Computed values

crystal, symmetry, theory, magnetic moment [μB per atom]
Ti₂VSnSe₈, P3m1, rev-vdW-DF2, 0.09